Simulation summary

crystal; case; method; remark; harmonic O-H stretch wavenumber [cm-1]; O-H bond length [Å]; Bader charge of H [e]
H interstitial defect in a low-density amorphous InGaZnO₄ network (4.75 g cm⁻³); in charge state +1, bonded as H–O(Ga)(In)2 with O–Ga 2.04 Å and O–In 2.26, 2.42 Å, next O 2.03 Å from H; r2SCAN; "a learned potential made the glass; this method's wavenumbers just missed their lab check"; 3552; 0.976; 0.61